HSE06 on r2SCAN geometries run on amorphous In-Ga-Zn oxide (In:Ga:Zn = 1:3:6), Zn atom (bonded to 4 O; 2.57 Å from the defect) at interstitial H (charge -1; as a hydroxyl; nearest metals Zn at 2.4 Å, Zn at 2.4 Å, Zn at 2.6 Å, Zn at 2.7 Å and In at 2.7 Å) (remark: such values missed their lab check; a learned potential made the glass; it may ionize in a larger cell; metals trap two of the electrons, and in HSE06 such forms are almost never as stable as charge +1) finished: ⁶⁷Zn NQCC (C_Q) = 25.5 MHz
RPBE//r2SCAN+rVV10 run on hydroxylated MgO(111) with 13.1 bridging OH per nm², reaction O-H* + SiMe3(NMe2) → O-SiMe3* + HNMe2 (first ligand exchange), 0.91 nm² cell (remark: not checked against measurements; other bonds change too) finished: reaction energy from separated reactants to separated products = -0.06 eV, reaction energy from separated reactants to adsorbed products, before desorption = 0.15 eV, ΔE_des of the gaseous product = -0.22 eV
r2SCAN run on amorphous In-Ga-Zn-O (In:Ga:Zn = 5:1:3), O atom (of a hydroxyl; neighbours Zn at 2.04 Å (which has 4 O), Zn at 2.11 Å (4 O), In at 2.30 Å (5 O); H at 0.991 Å; 0.99 Å from the defect) at an O vacancy holding two H (charge +2; as one H on metal and a hydroxyl; the missing O was bonded to 2 In and 1 Zn; nearest metals In at 2.0 Å, In at 2.1 Å, Zn at 2.3 Å, In at 3.2 Å and Zn at 3.3 Å) (remark: such values missed their lab check; a learned potential made the glass) finished: ¹⁷O QCC (C_Q) = -4.34 MHz, EFG asymmetry parameter η = 0.42
r2SCAN+SOC run on Sc2Ir5SiB2 in P4/mbm, r2SCAN structure finished: Fermi velocity averaged over the Fermi surface = 4.60 ×10⁵ m/s
r2SCAN run on chlorine at the Σ13 (320)[001] symmetric tilt boundary of face-centered cubic Cu, substituting for Cu 1.0 Å from the boundary plane, one solute atom per 0.69 nm² (remark: this method missed its lab check) finished: segregation energy relative to a substitutional site in bulk Cu (negative = favorable segregation) = -1.00 eV
r2SCAN+rVV10 run on Si2Cl6 on an unpassivated Ge(100) wafer surface, p(2×2) with buckled dimers, coverage 0.78 per nm², intact (remark: at best metastable, as a reacted form is lower in r2SCAN+rVV10) finished: shortest Cl_ads–Ge_surf bond distance = 2.50 angstrom, shortest Si_ads–Ge_surf bond distance = 2.42 angstrom, largest adsorption-induced change in Si-Cl bond length = 0.193 angstrom, largest adsorption-induced change in Si-Si bond length = 0.089 angstrom
r2SCAN+rVV10 run on NH3 adsorbed on the clean anatase TiO2(101) surface, coverage 0.86 per nm², intact finished: adsorbate net charge from Bader analysis = 0.10 e, adsorbate-induced shift of the vacuum level = -0.76 eV
r2SCAN on r2SCAN+rVV10 geometries run on freestanding HfO2 membrane with (010) faces and 6 cation layers, derived from the centrosymmetric Pbcn polymorph, indexed on a 4.9 × 5.7 × 5.2 Å cell, bare (remark: not checked against measurements) finished: surface energy (mean of both faces) = 1.53 J m⁻², energy measured from that of the bulk P21/c monoclinic structure = 499.0 meV per cation, parent-crystal ΔE vs. bulk monoclinic (P21/c) = 92.7 meV per cation, magnitude of the vacuum-level offset between the two faces = 0.00 eV